Within r²SCAN+D4, MoTe2 in C2/m is found to have a shear modulus G of 18 GPa and a modulus of elasticity of 46 GPa. Nb₂N in Pnnm was studied in r2SCAN, where its shear modulus G equals 130 GPa and its modulus of elasticity equals 336 GPa. Within r2SCAN, Nb₆InSi in F4₁32 is found to have a shear modulus G of 55 GPa and a modulus of elasticity of 149 GPa. Within r2SCAN, NaMoO3 in P-1 is found to have a shear modulus G of 35 GPa and a modulus of elasticity of 91 GPa.